Simulation summary

We ran RPBE//rev-vdW-DF2 on the reaction MoO2Cl2* + Si* → MoO2Cl* + SiCl* on Mo(321) and found that its activation energy E_a (reference: reactants adsorbed separately) is 0.98 eV.
We ran optB88-vdW//rev-vdW-DF2 on the CH3NC(CH)O* + O* → CH3NC(C)O* + OH* step on the (10-11) surface of Ru (remark: the same calculation in rev-vdW-DF2 missed its lab check) and found that its activation energy E_a (reference: reactants adsorbed separately) is 1.29 eV.